DFT results

GaPSe3S (P1, triclinic) was studied in r²SCAN+rVV10 and r²SCAN (remark: signs depend on the cell's orientation), where its e11 equals -0.06 C/m2, its e12 equals -0.05 C/m2, its e13 equals -0.03 C/m2, its e14 equals -0.05 C/m2, its e15 equals 0.07 C/m2 and its e16 equals -0.02 C/m2.

Within r²SCAN+U, MnZnMg2O4 (I-42m, tetragonal) (at a temperature of 600 K) is found to have a frequency ω at which the normalized cumulative κL reaches 50% of 92 cm^-1 and a frequency ω at which the normalized cumulative κL reaches 90% of 236 cm^-1.